r2SCAN+rVV10 predicts that ZnCdPbO₃ in P4mm (at 3 GPa) has a lattice constant a of 4.012 Å, a lattice constant c of 10.95 Å, a density of 8.161 g/cm³, a mean distance to the nearest neighbour of 2.146 Å, a shortest distance from O to its first shell of neighbours of 2.038 Å and a longest distance from O to its first shell of neighbours of 2.342 Å.